{"formula": "Mg3N2", "sg": "P63/mmc, hexagonal", "case": "biaxially strained by -2.25% in the (0001) plane, cell otherwise fixed", "xc": "PBEsol", "wavenumber of the lowest-lying optical phonon at the Brillouin zone centre (negative if imaginary) [cm-1]": 135.9}
{"formula": "stannite-type Cu2CdSiTe4", "case": "ε_biax = +1% in the (001) plane", "xc": "HSE06", "theoretical band gap [eV]": 1.21}
{"formula": "SrSnCl6", "sg": "Fm-3m", "xc": "PBEsol", "theoretical smallest direct gap [eV]": 2.094}
{"formula": "TiAgCu", "sg": "I4mm, tetragonal", "xc": "PBEsol", "stiffness matrix element C33 [GPa]": 214.6, "stiffness matrix element C44 [GPa]": 75.96, "largest on-site spin moment [μ_B]": 0.269, "Drude plasma energy ħω_p averaged over directions [eV]": 2.655, "bare in-plane plasma frequency ωp,ab [eV]": 2.871, "ħω_p,c [eV]": 2.159}
{"formula": "La2Pd3NiAl2", "sg": "P3m1, trigonal", "xc": "r²SCAN", "ΔEf [eV atom⁻¹]": -0.79}
{"formula": "Zn2Sc2Zr", "sg": "I4/mmm, tetragonal", "xc": "HSE06", "wavenumber of the lowest-lying optical phonon at the Brillouin zone centre (negative if imaginary) [cm-1]": 101.6}
{"formula": "SrLaPt2Zn2", "sg": "P-3m1, trigonal", "xc": "BLYP", "theoretical band gap [eV]": 0.00}
{"formula": "K5CuSbAs", "sg": "R3m, rhombohedral", "xc": "PBEsol", "volume [Å³/atom]": 32.6}
{"formula": "MgInAlTe4", "sg": "I-4, tetragonal", "xc": "PBEsol+D3", "theoretical band gap [eV]": 1.14}
{"formula": "SrGeAs2O8", "sg": "C2/m, monoclinic", "xc": "PBEsol", "bulk modulus [GPa]": 68}
{"formula": "RbSnInBr4Cl2", "sg": "C2, monoclinic", "case": "ε_biax = -0.8% in the (001) plane", "xc": "TASK", "theoretical smallest direct gap [eV]": 3.382}
{"formula": "1T-PdSe2", "case": "[0001]–[1-100] shear strain: +0.75%", "xc": "PET-OMat-S (machine-learned potential)", "wavenumber of the lowest-lying optical phonon at the Brillouin zone centre (negative if imaginary) [cm-1]": 119.0}
{"formula": "ordered NaMgSb0.5P0.5", "sg": "P4/nmm, tetragonal", "case": "2/2 superlattice", "xc": "PBEsol", "conduction-band effective mass [m0]": 0.15}
{"formula": "CsRbLi3Br5", "sg": "Cm", "xc": "HSE06", "theoretical band gap [eV]": 5.55}
{"formula": "CaAgSn", "sg": "C2, monoclinic", "xc": "BEEF-vdW", "DOS within ~0.4 eV of EF [states/eV per atom]": 0.338}
{"formula": "chalcopyrite AgGaS2", "sg": "I-42d, tetragonal", "case": "ε_biax = -3% in the (001) plane", "xc": "r²SCAN", "static relative permittivity": 8.9, "experimental value": "unstrained AgGaS2 (chalcopyrite, I-42d): static permittivity = 8.37"}